First-principles data

| Crystal | System | Functional | Remark | Shift in the average of the top and bottom electron barriers on switching the polarization from down to up [eV] |
|---|---|---|---|---|
| wurtzite-type Al$_{0.67}$Sc$_{0.33}$N(0001) capacitor with Ti-terminated TiN(111) electrodes at zero bias | 8 cation planes thick, ordered alloy with zigzag chains of the rarer cation, rock-salt TiN strained to fit the film, abrupt single-domain model, with 1 N removed and 1 O added for each outermost cation at its top interface | r²SCAN+rVV10 | not checked against measurements; the electrode is strained by up to 5.6%; a band edge is near the Fermi level in r2SCAN+rVV10, so carriers may spill into the film | -1.17 |
| ferroelectric Pca2_1 Hf$_{0.5}$Zr$_{0.5}$O$_2$(001) film sandwiched between N-terminated TiN(111) electrodes under short-circuit conditions | 8 cation planes thick, ordered alloy, rock-salt TiN strained to fit the film, abrupt single-domain model, polarization counted from cubic fluorite, with 1/2 O removed for each outermost cation at its top interface | TASK on r²SCAN+rVV10 geometries | not checked against measurements; an electrode reconstructed | -0.84 |